Calculated properties

gaseous NbF4(NEtMe), name: (ethylmethylamido)tetrafluoroniobium by binary-encounter-Bethe (BEB) theory on G0W0 levels//ωB97X-D3(BJ) (remark: not checked against measurements) → ⟨σ$_{ion}$ v⟩ for Maxwellian electrons at kT_e = 2 eV 1.6e-16 m³/s, ⟨σ$_{ion}$ v⟩ for Maxwellian electrons at kT_e = 3 eV 1.8e-15 m³/s, ⟨σ$_{ion}$ v⟩ for Maxwellian electrons at kT_e = 5 eV 1.5e-14 m³/s, ⟨σ$_{ion}$ v⟩ for Maxwellian electrons at kT_e = 10 eV 1e-13 m³/s
ZrO$_{2}$ in the antipolar Pbca structure, dual-substituted on the cation sublattice with 6.25% Al and 6.25% V, cell and ions relaxed to zero stress, single Zr$_{28}$Al$_{2}$V$_{2}$O$_{64}$ SQS cell by DFT (LDA) (remark: not checked against measurements) → shortest pseudocubic lattice parameter 4.935 angstrom, intermediate pseudocubic lattice constant 4.998 angstrom, largest of the three pseudocubic cell lengths 5.161 angstrom
transition state of the gas-phase ligand exchange Rh(acac)(cod) + AlCl3 → Rh(cod)Cl + Al(acac)Cl2, singlet path, step 1 of 2; acac: acetylacetonate, cod: 1,5-cyclooctadiene by ωB97X-D3(BJ) → imaginary frequency magnitude 126 1/cm, internuclear distance R(C–Al) of the additional bond between the two reactant fragments 2.26 angstrom, C-Al Mayer bond order (extra bond between the reactants) 0.45, sum of Hirshfeld charges on the atoms of the first reactant 0.33 e
diamond cubic Si [Fd-3m], C on Si's site next to S on Si's site, net spin 1 μB at charge +1 and 0 μB at charge 0 by DD-r2SCAN (remark: such values missed their lab check) → vertical emission energy for radiative capture of an electron by the defect in charge state +1 0.61 eV, vertical electron photoionization energy of the defect in charge state 0 0.83 eV, vertical emission energy for radiative hole capture at charge state 0 0.32 eV, vertical valence-band-to-defect transition energy, initial charge +1 0.54 eV
O vacancy with added H and OH near the interface of amorphous SiO2 on monolayer MoS2, at a depth of 1.8 Å in amorphous SiO$_{2}$ from interface 1 by r2SCAN+rVV10 (remark: one site in one model; this method missed its lab check) → r(O-H) at charge 0 0.965 angstrom, O-H stretch harmonic vibrational frequency in the 0 charge state 3755 1/cm, anharmonic O-H stretch wavenumber, charge state 0 3571 1/cm, harmonic ν(O-D) at q = 0 2734 1/cm, O-D stretch frequency including anharmonicity, defect charge 0 2636 1/cm
gas-phase reaction LaCp2(tBu) → LaCp2 + tBu by ωB97M-V//PBE0-D3(BJ) (remark: not checked against measurements) → free energy change ΔG for the reaction at 700 K, 1 bar 85 kJ mol⁻¹
CdTe, tellurium–cadmium divacancy (Va$_{\mathrm{Te}}$–Va$_{\mathrm{Cd}}$), global-minimum configuration found for each charge state by DFT-HSE06 (remark: not checked against measurements) → trap level E$_{t}$ − E$_{v}$ (+2/0) 0.11 eV, ∂(ε(+2/0) − E$_{VBM}$)/∂P -97 meV/GPa, rate of change with pressure of E$_{C}$ − E$_{T}$ for the (+2/0) level 183 meV/GPa
initially bare TiN(100), after adsorbing 11.2 S per nm², 0.71 nm² cell by r2SCAN+rVV10 (remark: a rebuilt layer, which a real surface needn't reach) → mean Bader charge of added S bonded to 3 Ti -0.82 e, average S–Ti distance for added S with 3 bonded Ti neighbours 2.433 angstrom
hydroxylated (0001) surface of α-Al$_{2}$O$_{3}$ at a bridging OH coverage of 15.3 nm⁻², band of the O-H stretch of weakly hydrogen-bonded OH bonded to two Al (the lower in wavenumber of 2 such; one mode per cell) at the reacting site before the step O-H* + O-SiMe2(NMe2)* → (O)2SiMe2* + HNMe2 (earlier: SiMe2(NMe2)2 binds at O-H and loses NMe2 as HNMe2), slab model with a cell area of 1.4 nm² by r2SCAN+rVV10 (remark: such values missed their lab check in r2SCAN+rVV10) → ω$_{harm}$ 3856 1/cm, harmonic band position after H → D exchange 2806 1/cm
AlN [P63mc], recoiling Al atom, wurtzite structure, bonded to 4 N, 192-atom cell at 0 K, kicked about 3° off [0001], 3° from pointing at a bonded neighbour, on a line that passes 0.1 Å from the N atom 1.9 Å ahead, one trajectory after a recoil of 106 eV by r2SCAN molecular dynamics → time at which the potential energy reaches its maximum 59.9 fs, PKA displacement at the potential energy maximum 2.44 angstrom, shortest Al-Al interatomic distance in the supercell during the trajectory 1.70 angstrom, minimum Al–N pair separation r$_{min}$ attained in the simulation box 0.93 angstrom, shortest N-N interatomic distance in the supercell during the trajectory 1.21 angstrom
amorphous ternary oxide containing indium and zinc in a mole ratio of 1 to 1, In atom (bonded to 5 O; to 6 O without the defect; 2.46 Å from the defect) at an O vacancy (charge 0; the missing O was bonded to 4 In; nearest metals In at 1.4 Å, In at 2.0 Å, In at 2.4 Å, In at 2.5 Å and Zn at 3.3 Å) by DFT-r2SCAN (remark: such values missed their lab check, which had only other elements; a learned potential made the glass) → ¹¹⁵In nuclear quadrupole coupling constant (C_Q) 288 MHz, quadrupolar asymmetry parameter η$_{Q}$ 0.84
SiO$_{2}$/4H-SiC(11$\bar{2}$0) interface, Si atom (bonded to 2 O at 1.62 to 1.63 Å and 2 C at 1.79 to 1.89 Å; 2.4 Å from the defect's centre; 0.1 Å into the amorphous SiO2 from the interface) at N on C's site with added H (charge 0; 2.1 Å into the 4H-SiC from the interface) in a stack by r2SCAN ΔSCF on HSE06 geometries (remark: atoms' shifts narrowly missed their lab check; one small model of the interface; the frozen core made Si's shifts 12% too large in test molecules; includes this model's interface dipole) → Si 2p CLS vs. the mean BE inside defect-free 4H-SiC 0.70 eV
clean AlAs(001)-c(4×4)β, reaction Si2H6(g) → SiH3* + SiH3* (dissociative adsorption) at the two atoms of one dimer (bare As and bare As), the dimer is the middle one of its block, 1.28 nm² cell by RPBE//r2SCAN+rVV10 (remark: r2SCAN+rVV10 missed its lab check on barriers; other bonds change too) → reverse activation barrier E$_{a}$,r 0.71 eV
adsorbed HF on Si-terminated TaSi$_{2}$(10$\bar{1}$2) carrying 19.6 pre-adsorbed F per nm², periodic surface cell of 1.53 square nanometres by rev-vdW-DF2 (remark: the surface itself rearranges; the layer rearranges into a lower form than its reference; the layer has a lower arrangement that the search missed; may include a further rebuilding of the surface) → net atoms-in-molecules (AIM) charge of the adsorbate 0.00 e, Δφ on adsorption -0.16 eV, ω$_{max}$ of the adsorbate (harmonic) 3118 1/cm
amorphous ternary oxide containing gallium and zinc in a mole ratio of 2 to 1, O atom (bonded to 2 Ga and 1 Zn; 2.73 Å from the defect) at an O vacancy (charge +2; the missing O was bonded to 2 Ga and 1 Zn; nearest metals Ga at 2.3 Å, Ga at 2.5 Å, Ga at 2.6 Å, Zn at 3.1 Å and Ga at 3.4 Å) by LAK on r2SCAN geometries (remark: such values missed their lab check; a learned potential made the glass) → ¹⁷O QCC (C_Q) 5.56 MHz
F-terminated Si$_{0.5}$Ge$_{0.5}$(100)-(2×1) with one F per dimer atom, etch step (*Ge)(*Si)GeF2 + HF(g) → (*Ge)GeF3 + *SiH (HF breaking the Ge-Si back bond; once the site has reacted with 1 F2), at the Ge initially bonded to F at 1.72 and 1.78 Å, Si at 2.40 Å and Ge at 2.43 Å, breaking its 2.40 Å bond, 1.22 nm² cell by r2SCAN+rVV10 (remark: one random arrangement of the alloy) → zero-point vibrational energy (ZPVE) correction to the barrier height from the adsorbed state -0.14 eV, change in zero-point energy from the separated reactants to the transition state -0.06 eV, zero-point energy correction to the adsorption energy prior to reaction 0.08 eV, zero-point term in the energy of reaction, referenced to the separated reactants 0.02 eV
N on O's site near the interface of amorphous HfO2 on amorphous InGa3Zn2O8, 0.6 Å into the amorphous InGa3Zn2O8 from interface 1, at a site bonded to 1 Ga + 1 Hf + 1 Zn by DFT-HSE06 (remark: one site in one model; the glass itself may hold the carrier; includes a wider rearrangement of the stack; not converged with the cell's size; an unsure charge correction; this method missed its lab check) → Fermi level above the amorphous InGa$_{3}$Zn$_{2}$O$_{8}$ VBM at which charge states +5 and +3 have equal formation energy 2.35 eV, separation between the amorphous InGa$_{3}$Zn$_{2}$O$_{8}$ conduction-band edge and the +5/+3 trap level, E$_{C}$ − E$_{t}$ 0.51 eV, Fermi level above the amorphous HfO$_{2}$ VBM at which charge states +5 and +3 have equal formation energy 1.80 eV, separation between the amorphous HfO$_{2}$ conduction-band edge and the +5/+3 trap level, E$_{C}$ − E$_{t}$ 3.75 eV
formation of cyclo[CH$_{2}$CH$_{2}$CH$_{2}$CH$_{2}$CHCH]* and H* from cyclo[CH$_{2}$CH$_{2}$CH$_{2}$CH$_{2}$CH$_{2}$CH]* on the RuAl(110) facet with Al/Ru termination by harmonic transition-state theory on optB88-vdW//rev-vdW-DF2 (remark: the same calculation in rev-vdW-DF2 missed its lab check on barriers) → log₁₀ of the forward rate constant k$_{f}$ (s⁻¹) at 200 °C 12.9, log₁₀ of the forward rate constant k$_{f}$ (s⁻¹) at 300 °C 12.9, log₁₀ of the forward rate constant k$_{f}$ (s⁻¹) at 400 °C 13.0, lg(k$_{rev}$/s⁻¹) at 300 °C, site-normalised, unit coverages 6.9
Cu$_{3}$Al [Pmmn, orthorhombic], C at a vacancy of Cu near Cu on Al's site, a < b setting by DFT-r2SCAN (remark: another form has nearly the same energy) → distance of the C defect from the nearest ideal Cu lattice position 1.65 angstrom
amorphous 5:1:6 indium-gallium-zinc oxide, Zn atom (bonded to 5 O; 3.48 Å from the defect) at an O vacancy (charge +2; the missing O was bonded to 2 In and 2 Zn; nearest metals Zn at 2.1 Å, In at 2.2 Å, In at 2.3 Å, Zn at 2.4 Å and Zn at 3.2 Å) by HSE06 on r2SCAN geometries (remark: such values missed their lab check; a learned potential made the glass) → C_Q(⁶⁷Zn) 11.2 MHz
gas-phase dissociation SiBr(NMe2)⁺ → SiBr + NMe2⁺ (rearranged) by ωB97M-V//ωB97X-D3(BJ) (remark: not checked against measurements) → ΔE$_{diss}$(0 K) 1.27 eV
(110)-oriented Si with a HfO$_{2}$/SiO$_{2}$ stack on top, Si dangling bond (backed by three Si, a centre of the Pb family) near the interface, depth 0.6 Å in the Si, lower (110) face against SiO$_{2}$, interface 4 by DFT-r2SCAN (remark: one site in one model; the same calculation in HSE06 failed its lab check) → trap energy E$_{T}$ − E$_{V}$ for the 0/-1 transition, referenced to the Si valence band 0.65 eV
HfO$_{2}$($\bar{1}$11) (monoclinic, clean surface), gain peak (mostly the Mo-O stretch of O bonded to Mo) in the infrared difference spectrum (after less before, reacting groups only, field normal to the surface, 20 cm-1 line width) of the step MoF6 → MoF5* + F*, slab model with a cell area of 1.3 nm² by r2SCAN+rVV10 (remark: not checked against measurements; other bonds also changed, which the equation doesn't show; the product may have lower forms) → IR intensity gained per cell (single-line equivalent at equal height) 7.1 km/mol
amorphous phase of SnO$_{2}$, reaction Sn-O + CH3OH → Sn-OCH3 + H-O of one molecule with one Sn-O bond, one typical bond, r = 2.13 Å, θ(Sn–O–Sn) = 99°/105° to it, nearest neighbors of attacked Sn: 6 O, of leaving O: 3 Sn by rev-vdW-DF2 on r2SCAN+rVV10 geometries (remark: the same calculation in r2SCAN+rVV10 missed its lab check on reaction energies; a learned potential made the glass; other bonds change too; the search is unsure in glasses with a metal; the molecule falls apart with no barrier; the attacked bond doesn't fully break; includes a lasting rearrangement of the glass) → reaction energy relative to the gas-phase molecule and the pristine glass (negative = exothermic) 2.41 eV